Computed values

- orthorhombic Mg4 S1 Se2 Te1 in Pmn2₁: DFT (r2SCAN) E_f -1.4 eV per atom
- Al2Ge2O7 in C2/c: DFT (r2SCAN) electronic part of the relative permittivity at the r²SCAN level 2.96
- tetragonal Ga2 Ge1 Mg1 N4 in I4̄2m, (102) slab: DFT (r2SCAN) ionization potential (IP) 5.3 eV
- Ca3SiO in Pnma, (100) surface: DFT (r2SCAN) specific surface energy 0.8 J/m^2
- zinc-blende CdTe in F-43m: phonons at Γ and the response to a field (r2SCAN+rVV10) static dielectric constant used in AMSET 10.4, effective POP energy 21 meV
- rock-salt ScAs in Fm-3m: DFT-PBEsol density ρ 5.03 g/cm3, energy above the convex hull of competing phases -304 meV atom⁻¹, total DOS at the Fermi energy 0.14 per eV per atom
- tetragonal Ag1 Al1 Cd2 Se4 in I4̄2m: r2SCAN+rVV10 aa component of the lattice thermal conductivity tensor at room temperature (BTE with r2SCAN force constants) 1.61 W/m-K, b-axis lattice thermal conductivity at room temperature from the Boltzmann transport equation with r2SCAN 1.61 W/m-K, c-axis phonon thermal conductivity κph at room temperature (Boltzmann transport equation, r²SCAN meta-GGA) 1.67 W/m-K, mean free path above which phonons carry half of the heat at room temperature (Boltzmann transport, r²SCAN) 78.2 nm, isotope-pure κph at room temperature, averaged over directions (BTE, r2SCAN) 1.64 W/m-K, Γ_4ph/Γ_total of heat-carrying phonons at room temperature (r2SCAN, BTE) 34.0 %
- tetragonal Au4 Ga4 K1 in P4₂/nmc: r2SCAN+rVV10 (remark: with spin-orbit coupling) energy above the convex hull of competing phases 51 meV atom⁻¹
- Cd4BeSe5 in I-4: r2SCAN+rVV10 G 19 GPa, modulus of elasticity in tension 53 GPa
- Ga4GeSb2Se in I-4, temperature: 600, bands: hse06, carriers: electrons, doping: 19: r2SCAN's bands fitted to HSE06's (with spin-orbit coupling) Eg of the adopted band structure in HSE06 with spin-orbit interaction 0.71 eV
- V4O5F7 in P1: r2SCAN+U G 49 GPa, modulus of elasticity in tension 100 GPa
- orthorhombic O7 Se1 Te2 in Pmn2₁: r2SCAN+rVV10 aa component of the lattice thermal conductivity tensor at room temperature (BTE with r2SCAN force constants) 1.32 W/m-K, c-axis phonon thermal conductivity κph at room temperature (Boltzmann transport equation, r²SCAN meta-GGA) 2.25 W/m-K, mean free path above which phonons carry half of the heat at room temperature (Boltzmann transport, r²SCAN) 15.8 nm, isotope-pure κph at room temperature, averaged over directions (BTE, r2SCAN) 1.64 W/m-K, Γ_4ph/Γ_total of heat-carrying phonons at room temperature (r2SCAN, BTE) 15.1 %, κL along the highest-κ direction at room temperature (r2SCAN, BTE) 2.25 W/m-K